Simulation summary

formula, space group, functional, result
CsCuHfTeSe2, "P2_1/m, monoclinic", r2SCAN+rVV10, occupied Te 5s band center relative to the valence band maximum -11.25 eV; 5p orbital population per Te atom (occupied states) 4.7; occupied Te 5p band center relative to the valence band maximum -2.62 eV; 4p orbital population per Se atom (occupied states) 4.8; occupied Se 4p band center relative to the valence band maximum -3.28 eV
FrAgNpSe3, "Cmcm, orthorhombic", r2SCAN+rVV10, occupied Se 4p band center relative to the valence band maximum -1.91 eV
K3BAs2, "C2/c, monoclinic", r2SCAN+rVV10, occupied As 4p band center relative to the valence band maximum -1.64 eV
Ba3SnI8, C222, r2SCAN+rVV10, occupied I 5p band center relative to the valence band maximum -1.55 eV
K5GaI6, C2/m, r2SCAN+rVV10, occupied I 5p band center relative to the valence band maximum -1.31 eV
Cs2InGaBr6, "Fm-3m, cubic", r2SCAN+rVV10, occupied Ga 4s band center relative to the valence band maximum -3.49 eV; 4p orbital population per Ga atom (occupied states) 1.1; 4p orbital population per Br atom (occupied states) 5.5; occupied Br 4p band center relative to the valence band maximum -2.68 eV
K6Sn3As5, "Pmmn, orthorhombic", r2SCAN+rVV10, occupied As 4s band center relative to the valence band maximum -9.91 eV; 4p orbital population per As atom (occupied states) 4.1; occupied As 4p band center relative to the valence band maximum -1.70 eV
AuIn5S8, "F-43m, cubic", r2SCAN meta-GGA, occupied S 3p band center relative to the valence band maximum -2.96 eV
LiAgHfTe3, P21/m, r2SCAN+rVV10, occupied Te 5p band center relative to the valence band maximum -2.73 eV
Bi2CuS3, P-1, r2SCAN+rVV10, occupied S 3p band center relative to the valence band maximum -3.40 eV
Pa2GeSbH2, "P-3m1, trigonal", r2SCAN meta-GGA, occupied Ge 4p band center relative to the valence band maximum -1.82 eV; 5s orbital population per Sb atom (occupied states) 1.4; occupied Sb 5s band center relative to the valence band maximum -9.33 eV; 5p orbital population per Sb atom (occupied states) 3.2; occupied Sb 5p band center relative to the valence band maximum -2.42 eV; 1s orbital population per H atom (occupied states) 1.0
Na2AgSbCl8, "P2/m, monoclinic", r2SCAN+rVV10, occupied Cl 3p band center relative to the valence band maximum -3.18 eV
LiBaCeTe3, Cmcm, r2SCAN+rVV10, occupied Te 5s band center relative to the valence band maximum -10.57 eV; 5p orbital population per Te atom (occupied states) 4.9; occupied Te 5p band center relative to the valence band maximum -2.20 eV
AgInTeSe, "Cc, monoclinic", r2SCAN+rVV10, occupied Te 5s band center relative to the valence band maximum -11.14 eV; 5p orbital population per Te atom (occupied states) 4.5; occupied Te 5p band center relative to the valence band maximum -2.51 eV; 4p orbital population per Se atom (occupied states) 4.7; occupied Se 4p band center relative to the valence band maximum -3.01 eV
Ba2GaTiTe5, "Cmc2_1, orthorhombic", r2SCAN+rVV10, occupied Ti 3d band center relative to the valence band maximum -1.56 eV; 5s orbital population per Te atom (occupied states) 1.8; occupied Te 5s band center relative to the valence band maximum -10.84 eV; 5p orbital population per Te atom (occupied states) 4.8; occupied Te 5p band center relative to the valence band maximum -2.36 eV
Rb2SiTe2Se, "C2/m, monoclinic", r2SCAN+rVV10, occupied Te 5p band center relative to the valence band maximum -1.09 eV; 4p orbital population per Se atom (occupied states) 4.6; occupied Se 4p band center relative to the valence band maximum -2.73 eV
Fe2SnCl8, C2/m, r2SCAN+U+rVV10, occupied Cl 3p band center relative to the valence band maximum -2.30 eV
C4H6NiS6, "P2_1/c, monoclinic", r2SCAN+rVV10, occupied S 3p band center relative to the valence band maximum -4.20 eV
KInCl4, "Pnna, orthorhombic", r2SCAN+rVV10, occupied Cl 3p band center relative to the valence band maximum -0.99 eV
AgIn4GaSe8, "P-42m, tetragonal", r2SCAN+rVV10, occupied Ga 4s band center relative to the valence band maximum -7.71 eV; 4p orbital population per Ga atom (occupied states) 1.7; 4p orbital population per Se atom (occupied states) 4.5; occupied Se 4p band center relative to the valence band maximum -2.75 eV
BaLaGaSe4, "P2_1/m, monoclinic", r2SCAN+rVV10, occupied Ga 4s band center relative to the valence band maximum -7.69 eV; 4p orbital population per Ga atom (occupied states) 1.9; 4p orbital population per Se atom (occupied states) 4.8; occupied Se 4p band center relative to the valence band maximum -2.17 eV
Cs2KYCl6, "P2_1/c, monoclinic", r2SCAN+rVV10, occupied Cl 3p band center relative to the valence band maximum -0.77 eV
BaNd2ZnS5, "I4/mcm, tetragonal", r2SCAN meta-GGA, occupied S 3p band center relative to the valence band maximum -2.15 eV
BiTeBr, "P3m1, trigonal", r2SCAN+rVV10, occupied Te 5p band center relative to the valence band maximum -1.81 eV; 4p orbital population per Br atom (occupied states) 5.4; occupied Br 4p band center relative to the valence band maximum -2.45 eV